Calculated properties

Q: What does r²SCAN give for a Zn atom (neighbours O at 1.88, 1.92, 2.03 and 2.16 Å; nearest metal In at 3.09 Å; 3.86 Å from the defect) at an O vacancy (charge +2; the missing O was bonded to 3 In and 1 Zn; nearest metals In at 2.4 Å, In at 2.6 Å, Zn at 2.8 Å, In at 3.2 Å and Zn at 3.3 Å) in amorphous InGaZnO4 of low density (5.24 g/cm³) (remark: not checked against measurements; a learned potential made the glass; includes a lasting rearrangement of the glass; without the cell's charged background, about 0.2 eV higher per unit of positive charge; with the core hole its sign may differ)?
A: The initial-state Zn 1s core-level shift (CLS) from the mean Zn binding energy in the defect-free film is -0.74 eV and the initial-state Zn 1s core-level shift (CLS) from the same atom's binding energy in the pristine structure is -0.49 eV.

Task: estimate the harmonic transition-state theory on optB88-vdW//rev-vdW-DF2 result for the elementary step RuO3* → RuO2* + O* on C-covered Ru(0001) with 3.9 preadsorbed C atoms per nm² (slab cell with a surface area of 1.02 nm²) (remark: the same calculation in rev-vdW-DF2 missed its lab check on clean surfaces' barriers; the layer rearranges into a higher form than its reference, and a lower one may exist; an adsorbed state may be short-lived; the search may have missed a lower arrangement of the layer).
Answer: log10(k_f/s⁻¹) at 200 °C 12.3, log10(k_f/s⁻¹) at 300 °C 12.5 and log10(k_f/s⁻¹) at 400 °C 12.6

Q: What does transition-state theory on r²SCAN+rVV10 give for the reaction [C6H18NSi2]* + MoO2Cl2 → Cl* + [C6H18NSi2]MoO2Cl* at a full inhibitor layer of hexamethyldisilazane (bound by SiMe3(NHSiMe3) → Si2C6H18N* + ½ H2; 1.7 per nm²) on pristine (100) surface of TiN (supercell area 1.78 nm², p_gas = 10 Pa) (remark: not checked against measurements; a lower path may exist; from a constrained structure, not a true saddle; in the adsorbed product the ligand only bridges to the surface; its electronic state is in doubt; the top may be a constrained point on the way into the layer; with estimated vibrations)?
A: The log10(k_rev/s⁻¹) at 400 °C is -4.5.

Q: What does HSE06+rVV10 on r²SCAN+rVV10 geometries give for Au adatom on a free-standing 1H-MoS2 monolayer with two neighbouring V_S2 column vacancies, top and bottom S missing in each (remark: the same calculation in r2SCAN+rVV10 missed its lab check)?
A: The E_bind at the most favourable binding site, free-atom reference, positive when bound is 3.63 eV, the E_TS (through-sheet penetration, free atom = 0) is -1.58 eV, the most favourable site energy, adatom on the perfect sheet taken as zero is -2.83 eV and the energy at the top of the pass-through path measured from the adatom state on the pristine monolayer is -0.78 eV.

Q: What does GGA-PBEsol give for a superlattice built from repeated rutile TiO2/ZrO2 (101) bilayers (repeated bilayer of 2 and 1 cation planes, free of stress, P21/c structure, ideal rutile basis, constant-strain monodomain values at 0 K) (remark: the same calculation in r2SCAN+rVV10 missed its lab check; the rutile cell can't hold a distortion that may lower it; undoped rutile TiO2 comes out much too soft)?
A: The secant permittivity along the layer normal between ±1 MV/cm is 105, the ΔP_⊥ at an out-of-plane field of 1 MV/cm is 9.24 μC/cm² and the W_st (1 MV/cm, E ⊥ layers) is 4.53 J/cm³.

Task: estimate the r²SCAN result for glide on (111) with slip vector 1/2[1-10] in Cu3Au (Pm-3m, no. 221) (cut at d = 2.09 Å, normal strain ε_⊥ = −3% (tension positive), with the work term of the constant normal stress included) (remark: not checked against measurements).
Answer: unstable stacking energy, atoms relaxed only perpendicular to the fault plane 692 mJ/m², fractional slip displacement at the energy maximum, relaxed only along the plane normal 0.53, ideal shear strength (atoms relaxed only normal to the slip plane) 8.13 GPa and GSFE at full slip (normal relaxation only) 170 mJ/m²

Q: What does ωB97M-V/C-PCM//B3LYP-D4 give for HCl-mediated Y–O bond scission in the Y2O3 model cluster YCl2(H2O)-OY(OH)2(H2O) in water (with 3 extra waters treated explicitly, 1 mol L⁻¹ preassembled etchant, metal first coordinates the incoming group) (remark: this method missed its lab check; includes the metal's uptake of water; the metal may hold too few waters; forms with a further bridge, which can be much lower, were left out)?
A: The Gibbs free energy of the product complex relative to the separated reactants at 25 °C is -104.1 kJ/mol.

Task: estimate the r²SCAN on r²SCAN+rVV10 geometries result for one NO molecule in methyl-terminated OSG (SiCOH) with Me/Si ≈ 0.33 (Si30C10O55H30 cell) (lowest-energy site in one cell, centered 2.65 Å from the nearest atom of the pristine glass, shortest contact O–H 2.68 Å) (remark: not checked against measurements; the glass is a bond-switching model; the search can miss sites where the gas takes an electron or reacts).
Answer: binding energy of the dissolved species in the host (free gas as zero, negative if bound) -0.11 eV

Q: What does r²SCAN+rVV10 give for an inhibitor layer of (dimethylamino)trimethylsilane (bound by SiMe3(NMe2) → SiC5H14N* + ½ H2) on Cu(100) (clean surface) (1.01 nm² supercell, coverage of 1.0 molecules/nm²)?
A: The surface coverage θ from the molecules' van der Waals radii is 0.42, the diameter of the largest gap in the layer is 6.2 Å and the average adsorbate height above the surface (to the top atom of each molecule) is 5.4 Å.

Task: estimate the PBEsol ΔSCF on HSE06 geometries result for a Ga atom (bonded to 3 N at 1.98 to 2.11 Å and 1 Ga at 2.68 Å; 1.8 Å from the defect's centre; 5.9 Å into the Al0.25Ga0.75N from the interface at the Ga face (0001) of Al0.25Ga0.75N) at an N vacancy (charge -1; 6.1 Å into the Al0.25Ga0.75N from the interface at the N face (000-1) of Al0.25Ga0.75N) in a stack of (0001) Al0.25Ga0.75N capped with Al2O3 (remark: atoms' shifts narrowly missed their lab check; one small model of the interface; the glass has partly ordered).
Answer: E_B(Ga 2p) − ⟨E_B⟩(Ga 2p inside defect-free Al0.25Ga0.75N) -0.80 eV, initial-state contribution to the Ga 2p core-level shift relative to the mean line position inside defect-free Al0.25Ga0.75N -0.27 eV and Ga 2p final-state shift vs. the average peak position in the interior of the pristine Al0.25Ga0.75N -0.53 eV

Q: What does PBEsol ΔSCF on HSE06 geometries give for a C atom (bonded to 4 Si at 1.85 to 1.90 Å; 2.6 Å from the defect's centre; 1.4 Å into the 4H-SiC from the interface at the Si face (0001) of 4H-SiC) at a C dangling bond (backed by three Si, a C adatom on the hollow site) (charge 0; spin moment 1 μB; 0.4 Å into the amorphous SiO2 from the interface at the Si face (0001) of 4H-SiC) in a stack of SiO2/4H-SiC (polar faces, model 4) (remark: atoms' shifts narrowly missed their lab check; one small model of the interface)?
A: The ΔE_init(C 1s) relative to the mean binding energy inside defect-free 4H-SiC is -0.24 eV and the screening contribution to the C 1s binding-energy shift, referenced to the average peak position inside the 4H-SiC without the defect is 0.04 eV.

Q: What does transition-state theory on rev-vdW-DF2//r²SCAN+rVV10 give for the reaction [C5H7O2]* + HfCpCl3 → Cl* + [C5H7O2]Hf(C5H5)Cl2 (HfCpCl3 = trichloro(cyclopentadienyl)hafnium) at a full inhibitor layer of acetylacetone (enol) (bound by Hacac + NH2* → C5H7O2* + NH3; 3.4 per nm²) on amorphous Si3N4 with 4.3 NH2 and 4.3 NH per nm² (1.16 nm² cell, gas at 10 Pa) (remark: not checked against measurements; from a constrained structure, not a true saddle; its edge-sharing tetrahedra may be unusually reactive; one patch of a glass that a learned potential made; the slab has a lower form; with estimated vibrations)?
A: The activation energy for reaction out of the adsorbed state from the Arrhenius equation at 250 °C is 4.40 eV, the log10 of the forward rate constant from the adsorbed state (s⁻¹) at 250 °C is -29.3 and the log10 of the reaction probability per impingement at T = 250 °C is -40.6.